[HSE06] polar orthorhombic (Pca21) HfO2 with Gd on 12.5% of the cation sites and compensating vacancies on 3.12% of the O sites, stress-free, one quasi-random Hf28Gd4O62 cell, single domain, axis 1 the long one and 3 along the polarization as counted from fluorite (remark: not checked against measurements): elastic stiffness coefficient c11 (Voigt notation) = 318 GPa, elastic stiffness coefficient c22 (Voigt notation) = 382 GPa, elastic stiffness coefficient c33 (Voigt notation) = 385 GPa, elastic stiffness coefficient c23 (Voigt notation) = 129 GPa, elastic stiffness coefficient c13 (Voigt notation) = 101 GPa, elastic stiffness coefficient c12 (Voigt notation) = 133 GPa
[PBEsol] wurtzite ZnO with Ga on 8.33% of the cation sites and compensating vacancies on 4.17% of the cation sites, stress-free, one quasi-random Zn42Ga4O48 cell, single domain (remark: not checked against measurements; the gap is narrow, which makes responses unsure): elastic stiffness coefficient c11 (Voigt notation) = 183 GPa, elastic stiffness coefficient c12 (Voigt notation) = 107 GPa, elastic stiffness coefficient c13 (Voigt notation) = 94 GPa, elastic stiffness coefficient c33 (Voigt notation) = 191 GPa, elastic stiffness coefficient c44 (Voigt notation) = 35 GPa
[HSE06] polar orthorhombic Hf0.5Zr0.5O2 whose cation sites are 3.12% Y and 3.12% Ga, with 1.56% of the O sites vacant to compensate, stress-free, one quasi-random Hf15Zr15YGaO63 cell, single domain, axis 1 the long one and 3 along the polarization as counted from fluorite (remark: not checked against measurements): elastic stiffness coefficient c11 (Voigt notation) = 335 GPa, elastic stiffness coefficient c22 (Voigt notation) = 402 GPa, elastic stiffness coefficient c33 (Voigt notation) = 400 GPa, elastic stiffness coefficient c23 (Voigt notation) = 131 GPa, elastic stiffness coefficient c13 (Voigt notation) = 99 GPa, elastic stiffness coefficient c12 (Voigt notation) = 134 GPa
[HSE06] polar o-phase of Hf0.75Zr0.25O2 (Pca2₁), stress-free, one quasi-random Hf24Zr8O64 cell, single domain, axis 1 the long one and 3 along the polarization as counted from fluorite (remark: not checked against measurements): elastic stiffness coefficient c11 (Voigt notation) = 378 GPa, elastic stiffness coefficient c22 (Voigt notation) = 420 GPa, elastic stiffness coefficient c33 (Voigt notation) = 411 GPa, elastic stiffness coefficient c23 (Voigt notation) = 133 GPa, elastic stiffness coefficient c13 (Voigt notation) = 107 GPa, elastic stiffness coefficient c12 (Voigt notation) = 144 GPa
[r²SCAN+rVV10] Zn-Si co-doped wurtzite AlN with 8.33% Zn and 8.33% Si on the cation sites, (0001) film at -3% biaxial strain, one quasi-random Al40Zn4Si4N48 cell, single domain (remark: not checked against measurements): elastic stiffness coefficient c11 (Voigt notation) = 454 GPa, elastic stiffness coefficient c12 (Voigt notation) = 185 GPa, elastic stiffness coefficient c13 (Voigt notation) = 114 GPa, elastic stiffness coefficient c33 (Voigt notation) = 466 GPa, elastic stiffness coefficient c44 (Voigt notation) = 104 GPa
[PBEsol] polar o-HfO2 co-doped on the cation sublattice with Y (12.5%) and Ta (12.5%), stress-free, one quasi-random Hf24Y4Ta4O64 cell, single domain, axis 1 the long one and 3 along the polarization as counted from fluorite (remark: not checked against measurements): elastic stiffness coefficient c11 (Voigt notation) = 358 GPa, elastic stiffness coefficient c22 (Voigt notation) = 381 GPa, elastic stiffness coefficient c33 (Voigt notation) = 365 GPa, elastic stiffness coefficient c23 (Voigt notation) = 127 GPa, elastic stiffness coefficient c13 (Voigt notation) = 110 GPa, elastic stiffness coefficient c12 (Voigt notation) = 143 GPa
[LDA] polar orthorhombic HfO2 whose cation sites are 6.25% Al and 3.12% Ti, with 1.56% of the O sites vacant to compensate, stress-free, one quasi-random Hf29Al2TiO63 cell, single domain, axis 1 the long one and 3 along the polarization as counted from fluorite (remark: not checked against measurements): elastic stiffness coefficient c11 (Voigt notation) = 365 GPa, elastic stiffness coefficient c22 (Voigt notation) = 401 GPa, elastic stiffness coefficient c33 (Voigt notation) = 409 GPa, elastic stiffness coefficient c23 (Voigt notation) = 139 GPa, elastic stiffness coefficient c13 (Voigt notation) = 122 GPa, elastic stiffness coefficient c12 (Voigt notation) = 152 GPa
[PBEsol] yttrium-doped wurtzite Al0.67Sc0.33N (16.7% of cation sites), (0001) film at 0% biaxial strain, one quasi-random Al24Sc16Y8N48 cell, single domain (remark: not checked against measurements): elastic stiffness coefficient c11 (Voigt notation) = 246 GPa, elastic stiffness coefficient c12 (Voigt notation) = 149 GPa, elastic stiffness coefficient c13 (Voigt notation) = 128 GPa, elastic stiffness coefficient c33 (Voigt notation) = 147 GPa, elastic stiffness coefficient c44 (Voigt notation) = 93 GPa
[LDA] polar orthorhombic ZrO2 (space group 29) with cation-site Sr at 3.12% and compensating O vacancies on 1.56% of the O sublattice, (111) film at +1% biaxial strain, one quasi-random Zr31SrO63 cell, single domain, axis 1 the long one and 3 along the polarization as counted from fluorite (remark: not checked against measurements): elastic stiffness coefficient c11 (Voigt notation) = 358 GPa, elastic stiffness coefficient c22 (Voigt notation) = 366 GPa, elastic stiffness coefficient c33 (Voigt notation) = 360 GPa, elastic stiffness coefficient c23 (Voigt notation) = 123 GPa, elastic stiffness coefficient c13 (Voigt notation) = 117 GPa, elastic stiffness coefficient c12 (Voigt notation) = 146 GPa
[PBEsol] polar orthorhombic ZrO2 (space group 29) with cation-site Y at 18.8% and compensating O vacancies on 4.69% of the O sublattice, stress-free, one quasi-random Zr26Y6O61 cell, single domain, axis 1 the long one and 3 along the polarization as counted from fluorite (remark: not checked against measurements; the polar phase is strongly distorted; a more distorted form of the stress-free polar phase is lower): elastic stiffness coefficient c11 (Voigt notation) = 297 GPa, elastic stiffness coefficient c22 (Voigt notation) = 364 GPa, elastic stiffness coefficient c33 (Voigt notation) = 368 GPa, elastic stiffness coefficient c23 (Voigt notation) = 128 GPa, elastic stiffness coefficient c13 (Voigt notation) = 100 GPa, elastic stiffness coefficient c12 (Voigt notation) = 121 GPa
[LDA] boron-doped wurtzite Al0.75Sc0.25N (4.17% of cation sites), stress-free, one quasi-random Al34Sc12B2N48 cell, single domain (remark: not checked against measurements): elastic stiffness coefficient c11 (Voigt notation) = 330 GPa, elastic stiffness coefficient c12 (Voigt notation) = 159 GPa, elastic stiffness coefficient c13 (Voigt notation) = 139 GPa, elastic stiffness coefficient c33 (Voigt notation) = 232 GPa, elastic stiffness coefficient c44 (Voigt notation) = 105 GPa
[r2SCAN] yttrium-doped wurtzite AlN (8.33% of cation sites), (0001) film at +1% biaxial strain, one quasi-random Al44Y4N48 cell, single domain (remark: not checked against measurements): elastic stiffness coefficient c11 (Voigt notation) = 342 GPa, elastic stiffness coefficient c12 (Voigt notation) = 127 GPa, elastic stiffness coefficient c13 (Voigt notation) = 110 GPa, elastic stiffness coefficient c33 (Voigt notation) = 306 GPa, elastic stiffness coefficient c44 (Voigt notation) = 114 GPa
[LDA] Hf0.5Zr0.5O2, polar orthorhombic Pca21 structure, O sublattice 1.56% vacant with no charge compensation, (111) film at -2% biaxial strain, one quasi-random Hf16Zr16O63 cell, single domain, axis 1 the long one and 3 along the polarization as counted from fluorite (remark: not checked against measurements): elastic stiffness coefficient c11 (Voigt notation) = 448 GPa, elastic stiffness coefficient c22 (Voigt notation) = 410 GPa, elastic stiffness coefficient c33 (Voigt notation) = 357 GPa, elastic stiffness coefficient c23 (Voigt notation) = 139 GPa, elastic stiffness coefficient c13 (Voigt notation) = 148 GPa, elastic stiffness coefficient c12 (Voigt notation) = 198 GPa
[r²SCAN+rVV10] Hf-substituted wurtzite AlN (cation-site fraction 6.25%) with compensating cation vacancies (cation-site fraction 2.08%), (0001) film at +2% biaxial strain, one quasi-random Al44Hf3N48 cell, single domain (remark: not checked against measurements): elastic stiffness coefficient c11 (Voigt notation) = 338 GPa, elastic stiffness coefficient c12 (Voigt notation) = 114 GPa, elastic stiffness coefficient c13 (Voigt notation) = 108 GPa, elastic stiffness coefficient c33 (Voigt notation) = 266 GPa, elastic stiffness coefficient c44 (Voigt notation) = 120 GPa
[r²SCAN+rVV10] lanthanum-doped wurtzite Al0.75Sc0.25N (8.33% of cation sites), (0001) film at -2% biaxial strain, one quasi-random Al32Sc12La4N48 cell, single domain (remark: not checked against measurements): elastic stiffness coefficient c11 (Voigt notation) = 286 GPa, elastic stiffness coefficient c12 (Voigt notation) = 159 GPa, elastic stiffness coefficient c13 (Voigt notation) = 120 GPa, elastic stiffness coefficient c33 (Voigt notation) = 261 GPa, elastic stiffness coefficient c44 (Voigt notation) = 71 GPa
[LDA] w-GaN with mutually compensating cation and nitrogen vacancies (4.17% and 4.17% of the respective sublattices), stress-free, Ga46N46 cell, single domain: elastic stiffness coefficient c11 (Voigt notation) = 312 GPa, elastic stiffness coefficient c12 (Voigt notation) = 118 GPa, elastic stiffness coefficient c13 (Voigt notation) = 84 GPa, elastic stiffness coefficient c33 (Voigt notation) = 332 GPa, elastic stiffness coefficient c44 (Voigt notation) = 76 GPa